{"compound": "orthorhombic Fe7Pt", "space_group": "#65", "method": "PBE", "density [g/cm³]": 9.858, "average nearest-neighbor distance [Å]": 2.448, "unit-cell parameter a [Å]": 2.905, "b-axis lattice constant [Å]": 4.210, "unit cell dimension c [Å]": 16.14, "average Pt-site bond length (8 nearest neighbors) [Å]": 2.601}
{"compound": "orthorhombic SnGeS3Se", "space_group": "#46", "method": "r2SCAN", "ΔHf [eV atom⁻¹]": -0.33}